mercuric telluride (P3221), neutral vacant Te site (VTe), +2.25% biaxial (0001) strain, 24-atom supercell, Te-rich conditions
functional: PBE+D3
remark: doubtful: it includes the strain energy of another functional's geometry
defect formation energy: 2.38 eV

LaScTe3 (P3m1)
functional: PBE+D3(BJ)
remark: doubtful
directionally averaged hole effective mass (harmonic mean): 0.842 m_0

Bi2 P2 Te3 (C2/m)
functional: GGA-PBEsol
average volume per atom: 26.9 Å³ per atom

ordered TaWS0.5Se3.5 (Pm)
functional: r2SCAN+rVV10
density of states within about 0.4 eV of the Fermi energy: 0.317 states/eV per atom

ordered Sn0.5Ge0.5Se0.5Te0.5 (R3m)
functional: GGA-PBEsol
remark: without LO-TO splitting
top zone-centre optical mode: 165 cm⁻¹

Pb1 Si1 Sn2 (R3m)
functional: r²SCAN
calculated electronic band gap: 0.00 eV

wurtzite AlN (P63mc), (10-10) surface, 16.2 Å film
functional: LDA
calculated electronic band gap: 2.98 eV
lab value: bulk AlN (wurtzite, P63mc): band gap = 6.2 eV (300 K, direct)

L21 TiCo2Sn
functional: r²SCAN
remark: doubtful: the average over energy may be far from the value at the Fermi level itself, and can even change the other way
spin polarisation near the Fermi level: 89.48 %

hcp aluminium(11-20) slab (P63/mmc), film 4.3 angstroms in thickness
functional: GGA-PBEsol
work function: 4.20 eV
lab value: Al (Fm-3m): work function = 4.28 eV (clean metal electrode)

ordered AlIn0.5Ga0.5O3 (R3), neutral Al on the Ga site (AlGa), vs. pure elements, 40 atoms/cell
functional: GGA-PBEsol
remark: doubtful: the cell isn't fully relaxed
defect formation energy: -2.76 eV

RuCuAl12 (Amm2), Ga substituting for Al (next to 9 Al and 2 Ru), 1 in 48
functional: r²SCAN
ΔE_sub: 0.29 eV

low cristobalite (silicon dioxide)
functional: r²SCAN
remark: doubtful: it includes the strain energy of another functional's geometry
heat of formation: -3.04 eV atom⁻¹
lab value: formation enthalpy = -909.5 kJ/mol (α-cristobalite, 298 K)

C6 Si5 Sn1 (P3m1), Al replacing Si (AlSi) (site 1 of 5), substituted fraction x = 1/15
functional: GGA-PBE
remark: doubtful
net spin magnetisation per cell: 0.251 μ_B
maximum local spin moment: 0.037 μ_B

B4 Co2 Mo1(100) slab (Immm), film 4.5 angstroms in thickness
functional: GGA-PBE
density of states within about 0.2 eV of the Fermi energy: 0.674 states/eV per atom
spin polarisation near the Fermi level: -21.82 %
maximum local spin moment: 0.710 μ_B

Co1 Ge1 Ni1 Si1 (Pmc21)
functional: GGA-PBEsol
length of lattice vector a: 3.208 angstrom
lattice parameter b: 5.825 angstrom
c lattice constant: 5.243 angstrom
calculated density: 7.401 g/cm3
average nearest-neighbor distance: 2.283 angstrom
shortest nearest-neighbor distance: 2.271 angstrom

Pb4SnSe5 (C2/m), neutral Pb vacancy (site 2 of 2), 30-atom cell
functional: HSE
remark: doubtful: the moment doesn't fit the electron count, so bands are partly filled on this k-mesh
calculated max. energy gap near EF: 0.466 eV
calculated occupied-unoccupied gap: 0.000 eV
net spin magnetisation per cell: 0.990 μ_B
maximum local spin moment: 0.081 μ_B

Lu1 N2 Y1(110) slab (P4/mmm), film 7.1 angstroms in thickness
functional: HSE
calculated direct band gap: 1.228 eV

ordered Sn0.25Si0.25Ge0.5(11-20) slab (R3m), H-passivated thin film, t = 4.1 Å
functional: GGA-PBEsol
E_vac − E_CBM: 3.11 eV

wurtzite GaAs (P63mc), (10-10) surface, 13.9 Å film
functional: GGA-PBE
valence band maximum below the vacuum level: 4.84 eV
lab value: GaAs (phase not stated): ionisation energy = 5.47 eV (photothreshold)

K2NiF4-type Ba2RuO4(001) slab (I4/mmm), film 6.8 angstroms in thickness
functional: MACE-MPA-0 (machine-learned potential)
surface formation energy: 0.33 J/m^2

gallium(II) selenide, neutral vacant Se site (VSe) in a sheet, 32-atom supercell, Se-rich conditions
functional: LDA
remark: doubtful: it includes the strain energy of another functional's geometry
defect formation energy: 2.29 eV

S1 Sn1 Te1, nanosheet
functional: LDA
work function: 4.99 eV

O2 Rb1 Sc1(11-20) slab (R-3m), film 4.8 angstroms in thickness
functional: GGA-PBE
calculated electronic band gap: 1.99 eV

CdHgS2 (P3m1)
functional: GGA-PBE
length of lattice vector a: 4.220 angstrom
c lattice constant: 6.870 angstrom
calculated density: 5.912 g/cm3
average nearest-neighbor distance: 2.575 angstrom
shortest nearest-neighbor distance: 2.568 angstrom

Y2ScAlN4 (R3m)
functional: PET-OMAD-S (machine-learned potential)
incompressibility: 186 GPa

aluminium oxide, (0001)-oriented film, approximately 9 Å thick, with Sc on the outermost Al sites
functional: HSE
E_vac − E_CBM: 1.17 eV

α-quartz germanium oxide(0001) slab, film 9.4 angstroms in thickness
functional: HSE06@PBE
valence band maximum below the vacuum level: 9.51 eV

TiVSiGe (Pmm2), In substituting for Si, 25% In
functional: r²SCAN
density of states within about 0.4 eV of the Fermi energy: 0.678 states/eV per atom

β-tin(IV) nitride(0001) slab (P63/m), film 8.7 angstroms in thickness
functional: r²SCAN
E_vac − E_CBM: 5.58 eV

Pb1 Se5 Sn4(100) slab (I4/mmm), film 4.2 angstroms in thickness
functional: LDA
valence band maximum below the vacuum level: 4.92 eV

ordered W0.5Mo0.5STe (P-6m2), neutral vacant W site (VW), supercell of 24 atoms
functional: r2SCAN+rVV10
remark: doubtful: the moment doesn't fit the electron count, so bands are partly filled on this k-mesh
net spin magnetisation per cell: 1.411 μ_B
maximum local spin moment: 0.153 μ_B

lacunar spinel GaTa4Se8, neutral vacant Se site (VSe) (3-fold site), vs. pure elements, 26 atoms/cell
functional: GGA-PBE
remark: doubtful: it includes the strain energy of another functional's geometry
defect formation energy: 3.01 eV